Compound & Space group & Theory & Lattice thermal conductivity in its best direction at 300 K by the Boltzmann equation in HSE06 [W/(m K)] \\
\hline
La2OS2 & P21/c & HSE06 & 3.54 \\